Formula & Space group & System & Method & N(E) within ~0.4 eV of E$_F$ [states/eV per atom] \\
\hline
SrAu$_{11}$Cu & P$\bar{1}$ & neutral point defect H$_{\mathrm{i}}$, periodic cell with 26 atoms & HISS & 0.205 \\